Formula; Symmetry; System; Method; Remark; Result
Sc₃NiGa₃Si₂; P31m, #157; neutral V(Sc), 27-atom cell, from the pure elements; HSE06 hybrid DFT; doubtful: it includes the strain energy of another functional's geometry; formation energy 2.67 eV
LaZn5Ga2; Immm; -; r2SCAN+D3(BJ)-ATM; -; formation energy -0.33 eV/atom
RhAg₈(0 0 1) surface; I4/mmm, #139; 6.1 Å film; r2SCAN meta-GGA; doubtful; work function 4.34 eV
Sc₂BiSbO₈(0 1 0) surface; Cmmm, #65; 10.4 Å film; TM; -; ionization energy 7.23 eV
rock salt SnSe; Fm3̄m, #225; neutral Sn(Se), 32-atom cell, Sn-rich; DFT (PBEsol); -; formation energy 0.85 eV
MoCu₃Se₄; P4̄3m, #215; neutral V(Se), 32-atom cell, from the pure elements; vdW-DF3-opt1; doubtful: it includes the strain energy of another functional's geometry; formation energy 2.83 eV
CsK₂OsO₄; I4̄m2, #119; -; r2SCAN+rVV10; -; "density of states within about 0.2 eV of the Fermi level 0.670 states/eV per atom; spin polarisation near the Fermi level 100 %; largest spin moment on one atom 0.467 μB"
MgCd₃Ti₄N₈; P1, #1; -; optB88-vdW; doubtful: it includes the strain energy of another functional's geometry; formation energy -1.27 eV/atom